Simulation summary

[TASK] Hg3 S2 Se1 in Cc (remark: doubtful: so small a gap may close between the k-points): median photon energy of the optical transitions = 3.347 eV
[r²SCAN] Cr3 Fe3 N2 in P312, 2 + 2 superlattice (remark: doubtful): formation energy from the elements = -0.03 eV atom⁻¹